Calculated properties

We ran B3LYP-D4/C-PCM on the fourth transition state in the aqueous cleavage of the Si-N bond of Si(OH)3-NHSiH3 (a cluster model of silicon nitride) by F⁻ (2 further explicit waters, etchant at 1 mol/L, associative path; at this point: Si-N breaks) and found that its distance between the central Si and the leaving N is 2.374 angstrom and its imaginary-mode frequency νi (magnitude) is 177 1/cm.

When the second intermediate in the aqueous cleavage of the Si-N bond of Si(NH2)(OH)2-NH2 (a cluster model of silicon nitride) by OH⁻ with N(CH3)4⁺ (3 further explicit waters, etchant at 1 mol/L, its parts already together, associative path; at this point: adduct) is calculated with B3LYP-D4/C-PCM, the distance between the central Si and the leaving N is 1.726 angstrom.

When the fourth transition state in the aqueous cleavage of the Si-N bond of Si(CH3)(NH2)2-NHSiH3 (a cluster model of SiCN) by H2F3⁻ (3 further explicit waters, etchant at 1 mol/L, associative path; at this point: H transfer) is calculated with B3LYP-D4/C-PCM, the distance between the central Si and the leaving N is 1.933 angstrom and the imaginary-mode frequency νi (magnitude) is 637 1/cm.

We ran B3LYP-D4/C-PCM on the ninth transition state in the aqueous cleavage of the Si-N bond of Si(NH2)3-N(SiH3)2 (a cluster model of silicon nitride) by HF with H3PO4 (3 further explicit waters, etchant at 1 mol/L, its parts already together, associative path; at this point: H transfer) and found that its distance between the central Si and the leaving N is 1.914 angstrom and its imaginary-mode frequency νi (magnitude) is 1035 1/cm.

We ran B3LYP-D4/C-PCM on the third transition state in the aqueous cleavage of the Si-N bond of SiF3-N(SiH3)2 (a cluster model of silicon nitride) by F⁻ (4 further explicit waters, etchant at 1 mol/L, associative path; at this point: 3 H transfers) and found that its distance between the central Si and the leaving N is 1.904 angstrom and its imaginary-mode frequency νi (magnitude) is 650 1/cm.

When the third transition state for Si–N bond cleavage in SiF₃-NHSi(CH₃)₃ (SiCN cluster model) by HF in water (3 further explicit waters, etchant at 1 mol/L, associative path; at this point: Si-O forms) is calculated with B3LYP-D4/C-PCM, the distance between the central Si and the leaving N is 1.846 angstrom, the imaginary-mode frequency νi (magnitude) is 70 1/cm, the incipient Si–O bond length is 3.104 angstrom and the angle of the bond being formed to the leaving-group bond is 69 deg.

We ran B3LYP-D4/C-PCM on the first intermediate of the wet-etch step in which aqueous H₃PO₄ breaks the Si-N bond of the silicon nitride cluster SiF₃-N(SiH₃)₂ (6 further explicit waters, etchant at 1 mol/L, associative path; at this point: adduct) and found that its distance between the central Si and the leaving N is 1.735 angstrom, its Si–O bond distance (new bond) is 1.688 angstrom and its angle of the new bond relative to the bond to the leaving group is 121 deg.

We ran ωB97X-D3(BJ) on an intermediate of the gas-phase ligand exchange Ni(Me-amd)2 + SiH2Cl2 → Ni(Me-amd)Cl + SiH2ClN(C(CH3)(NCH3))(CH3) (singlet, with both the old and the new bonds; Me-amd: N,N'-dimethylacetamidinate) (remark: spin-contaminated) and found that its r_Si–N (bond formed during the reaction) is 1.77 angstrom and its Si–N Mayer BO (bond made in the reaction) is 0.93.